Q: What does PET-OMat-S (machine-learned potential) give for Al3NbMo4 (space group P4/mmm)?
A: The wavenumber of the lowest-lying optical phonon at the Brillouin zone centre (negative if imaginary) is 63.54 1/cm.

Task: estimate the PET-MAD-S 1.6 (machine-learned potential) result for Ti2PbN (space group R-3m).
Answer: wavenumber of the lowest-lying optical phonon at the Brillouin zone centre (negative if imaginary) 69.65 1/cm

Task: estimate the PET-MAD-S 1.6 (machine-learned potential) result for BaSnS<sub>3</sub> (space group Cmcm, orthorhombic).
Answer: wavenumber of the lowest-lying optical phonon at the Brillouin zone centre (negative if imaginary) 46.18 1/cm

Q: What does SevenNet-l3i5 (machine-learned potential) give for Ba<sub>2</sub>AgGa<sub>2</sub>O<sub>6</sub> (space group C2/m, monoclinic)?
A: The wavenumber of the lowest-lying optical phonon at the Brillouin zone centre (negative if imaginary) is 59.04 1/cm.

Task: estimate the PET-OMAD-S (machine-learned potential) result for Sc<sub>4</sub>AsS<sub>4</sub> (space group C2/m, monoclinic).
Answer: wavenumber of the lowest-lying optical phonon at the Brillouin zone centre (negative if imaginary) 122.0 1/cm

Q: What does SevenNet-l3i5+D3(BJ) (machine-learned potential) give for Sn<sub>2</sub>H<sub>7</sub>N<sub>3</sub>O<sub>2</sub> (space group P-1, triclinic)?
A: The wavenumber of the lowest-lying optical phonon at the Brillouin zone centre (negative if imaginary) is 44.69 1/cm.

Task: estimate the PET-MAD-S 1.6 (machine-learned potential) result for Ag<sub>9</sub>NTe<sub>3</sub> (space group Pm-3m, cubic).
Answer: wavenumber of the lowest-lying optical phonon at the Brillouin zone centre (negative if imaginary) -35.10 1/cm

Task: estimate the SevenNet-0 (machine-learned potential) result for La<sub>4</sub>AgO<sub>7</sub> (space group C2/m, monoclinic).
Answer: wavenumber of the lowest-lying optical phonon at the Brillouin zone centre (negative if imaginary) 51.75 1/cm

Q: What does PET-OMat-S (machine-learned potential) give for EuNiPb<sub>3</sub> (space group I4mm, tetragonal)?
A: The wavenumber of the lowest-lying optical phonon at the Brillouin zone centre (negative if imaginary) is 40.40 1/cm.

Q: What does PET-OMAD-S+D3(BJ) (machine-learned potential) give for C<sub>10</sub>H<sub>10</sub>Cl<sub>2</sub>HgN<sub>6</sub>O<sub>2</sub> (space group P-1, triclinic) (under 1.5 GPa pressure)?
A: The wavenumber of the lowest-lying optical phonon at the Brillouin zone centre (negative if imaginary) is 24.38 1/cm.

Q: What does rVV10 give for C<sub>5</sub>H<sub>5</sub>NTe<sub>3</sub> (space group P-1, triclinic)?
A: The wavenumber of the lowest-lying optical phonon at the Brillouin zone centre (negative if imaginary) is 22.25 1/cm.

Q: What does PBEsol give for MgCdHg2Te4 (space group R3m)?
A: The wavenumber of the lowest-lying optical phonon at the Brillouin zone centre (negative if imaginary) is 17.87 1/cm.

Q: What does PET-OMat-S (machine-learned potential) give for Al<sub>4</sub>B<sub>3</sub>As<sub>7</sub> (space group Imm2, orthorhombic)?
A: The wavenumber of the lowest-lying optical phonon at the Brillouin zone centre (negative if imaginary) is 63.67 1/cm.

Task: estimate the PBEsol result for Al<sub>3</sub>CdBi (space group P2<sub>1</sub>/m, monoclinic).
Answer: wavenumber of the lowest-lying optical phonon at the Brillouin zone centre (negative if imaginary) 29.24 1/cm

Task: estimate the PET-OMat-S (machine-learned potential) result for IrRhNi<sub>4</sub>Al<sub>6</sub> (space group I4mm, tetragonal).
Answer: wavenumber of the lowest-lying optical phonon at the Brillouin zone centre (negative if imaginary) 109.3 1/cm

Task: estimate the SevenNet-0 (machine-learned potential) result for NaAu<sub>3</sub>MnTe<sub>4</sub> (space group P-43m, cubic).
Answer: wavenumber of the lowest-lying optical phonon at the Brillouin zone centre (negative if imaginary) -44.71 1/cm